Simulation summary

We ran hybrid DFT (HSE06) on rhombohedral BiFeO$_3$ (R3c) (under +1.8% shear between [0001] and [11$\bar{2}$0]) and found that its calculated E$_g$ is 3.50 eV. When InAlTeS$_2$ (Cm) is calculated with rVV10, the direction-averaged hole mass m$_h$ (harmonic mean) is 0.523 mₑ.